DFT results

Compound  Space group  Method  Remark  Result
Ta₂AlMgN₅  Cm, no. 8  r²SCAN  -  total magnetic moment per atom 0.00 μ_B/atom
HfGa₂Te₄  P6₃/mmc, no. 194  HSE  -  calculated minimum direct band gap 1.27 eV
AlMgPS  Pca2₁, no. 29  r²SCAN  -  formation energy -1.15 eV atom⁻¹
W₂AgErO₈  C2/m, no. 12  HSE  4f levels left out  calculated band gap 4.59 eV